Calculated properties

Q: What does optB88-vdW//rev-vdW-DF2 give for NH2 on CH2CHCH2-precovered Ir(111) (2.9 CH2CHCH2/nm²) (simulation cell of 1.03 nm² in the surface plane) (remark: the same calculation in rev-vdW-DF2 missed its lab check on clean surfaces)?
A: The reaction energy of formation from gaseous NH3 and gaseous H2 is -0.22 eV and the change in adsorbate binding energy from the clean surface (positive = weakened, negative = strengthened) is 0.25 eV.